Calculated properties

| Formula | Functional | Calculated width of the largest electronic gap close to E_F [eV] | Calculated E_LUMO − E_HOMO [eV] |
|---|---|---|---|
| double perovskite MgLa₂ZrO₆ | r²SCANh | 5.750 | 5.750 |